At the LC-ωPBE-D3(BJ)/SMD//B3LYP-D4 level, aqueous H2O2 oxidation of the Ge-Si bond in a Ge(OSiH3)(SiH3)2-SiH3 cluster representing SiGe with a native oxide layer (3 further explicit waters, etchant at 1 mol/L, multistep oxidation) (remark: this method missed its lab check; ωB97M-V's barriers for Ge and SiGe are far above those from measured etch rates) shows a log10 of the pseudo-first-order Eyring rate constant per bond in s⁻¹ at 25 °C and 1 mol/L etchant of -8.9. According to PBEsol on HSE06 geometries, the Y_Al-V_O associate in corundum (Al2O3) (charge -1, spin 1/2, about C1 symmetry, nucleus: O with 4 Al at 1.83 to 1.98 Å, 3.15 Å from the atom with the most spin) has a Fermi contact hyperfine coupling a_iso of ¹⁷O of -41.0 MHz, an electron–nuclear dipolar coupling constant T for ¹⁷O (A∥ = A_iso + 2T) of -3.57 MHz, a ¹⁷O quadrupolar coupling constant C_Q of 1.91 MHz and an integrated spin magnetization in the atom's Voronoi volume of 0.035 electrons. According to LAK on r2SCAN geometries, an O atom (neighbours Ga at 1.85 Å (which has 4 O), Ga at 1.88 Å (4 O), Ga at 1.89 Å (4 O); 2.5 Å from the defect) at an O vacancy holding one H (charge +1; as H on metal; the missing O was bonded to 3 Ga; nearest metals Ga at 1.8 Å, Ga at 2.0 Å, Ga at 2.5 Å, Ga at 3.4 Å and In at 3.6 Å) in a-InGaZnO (In:Ga:Zn = 1:4:1) (remark: such values missed their lab check; a learned potential made the glass) has a ¹⁷O quadrupolar coupling constant C_Q of 5.02 MHz and a quadrupole asymmetry parameter η of 0.29. At the HSE06 (relaxed in HSE06) level, V_O in a-In-Sb-O (In:Sb = 5:1) (mean over sites) (remark: a learned potential made the glass; not checked against measurements; the RPA puts such levels lower in energy; some of its traps are shallow in r2SCAN, and may ionise in a larger cell; leaves out sites that trap nothing; at some sites another trap is over 1 eV lower) shows a transition level ε(+2/0) measured down from the CBM of -0.34 eV, a position of the +2/0 charge-state transition below the conduction band bottom, once each charge state has taken any downhill hop of -0.56 eV and an E_c − E_t(+2/0), both charges kept at one site of -0.19 eV. At the r2SCAN+rVV10 level, Mg and W co-doped wurtzite GaN (37.5% and 12.5% of cation sites, respectively) (stress-free, one quasi-random Ga24Mg18W6N48 cell, uniform polarization reversal through the layered hexagonal structure) (remark: this method missed its lab check; an electronic state is unsure; real films switch at far lower fields) shows an E_c,int from the path's maximum slope, forward direction of 14.7 MV/cm and a homogeneous-switching coercive field from the path's steepest slope, backward of 12.7 MV/cm. At the HSE06 level, an Ir_Sn center in cassiterite (SnO2) (in its lowest form at each charge) (remark: the supercell may bias an open shell's anisotropy; not checked against measurements) shows a biaxial strain coefficient of the formation energy, (001) plane, tensile strain positive, charge state q = 0 of 87 meV/% and a dE_f/dε (uniaxial stress ∥ [100], tensile ε > 0, q = 0) of 18 meV/%. At the r2SCAN level, an O atom (neighbours Ga at 1.87 Å (which has 4 O), Zn at 2.00 Å (4 O), Zn at 2.07 Å (4 O), Zn at 2.15 Å (4 O); 3.15 Å from the defect) at an O vacancy (charge +2; the missing O was bonded to 1 In, 1 Ga and 2 Zn; nearest metals Zn at 2.6 Å, In at 2.6 Å, Ga at 2.7 Å, Zn at 2.8 Å and Ga at 3.2 Å) in amorphous In-Ga-Zn oxide (In:Ga:Zn = 1:1:4) (remark: not checked against measurements; a learned potential made the glass; without the cell's charged background, about 0.2 eV higher per unit of positive charge; with the core hole its sign may differ) shows an initial-state O 1s core-level binding energy shift relative to the O average in the defect-free film of 0.82 eV and an initial-state O 1s core-level shift (CLS) from the same atom's binding energy in the pristine structure of 0.76 eV. At the rev-vdW-DF2 level, the reaction Cu(vtms)* → Cu* + vtms* on Al/Cu-terminated η2-CuAl(001) (axes b < c < a) (vtms: vinyltrimethylsilane, SiC5H12) (remark: DFT didn't follow the whole path) shows a TS Cu···C distance (bond cleavage) of 2.12 Å, a magnitude of the imaginary frequency at the transition state in the rigid-slab approximation of 40 cm^-1, a net atomic Bader charges summed over the adsorbate in the transition state of -1.62 e and a ZPE correction to the forward barrier of -0.02 eV. At the r2SCAN+rVV10 level, the band of the rock of CH2 bonded to C and O (mixed with the O-C stretch of CH2 bonded to C and O; the 2nd highest in wavenumber of 3 such; one mode per cell) at the reacting site after the step O-HfCl3* + glycol → O-HfCl2(OCH2CH2OH)* + HCl (earlier: HfCl4 binds at O-H and loses Cl as HCl) on α-cristobalite SiO2(101) slab bearing 4.9 single silanols (≡Si-OH) per square nanometer of surface (1.6 nm² cell) (remark: the product may have lower forms) shows a fraction of the band's vibrational character from the assigned motion of 41 %. According to TASK on r2SCAN geometries, GaSb (F-43m) with Ge on 1.56% of the Ga sites (2.7×10²⁰ cm⁻³) (periodic array of neutral dopants, at the undoped r2SCAN+rVV10 lattice, no spin-orbit coupling) (remark: the same calculation in HSE06 missed its lab check) has a calculated band gap change of the undoped host at the same electron concentration in a jellium background of -0.001 eV. According to rev-vdW-DF2, SiH3 adsorbed on the F-precovered (16.9 nm⁻²), Si-terminated (112) surface of tetragonal MoSi2 (1.24 nm² cell) (remark: the surface itself rearranges; the layer rearranges into a higher form than its reference, and a lower one may exist; the layer has a lower arrangement that the search missed; may include a further rebuilding of the surface) has a net adsorbate charge (Bader partitioning of the electron density) of 0.35 e, a work function shift upon adsorption of -0.26 eV and a highest adsorbate normal-mode frequency (harmonic approximation) of 2217 cm^-1. According to r2SCAN, a Se_N center in B1 N1 in F-43m has a nearest-neighbor Se-B distance (charge state +1) of 1.83 Å and a displacement of Se from the lattice site in charge state +1 of 0.00 Å.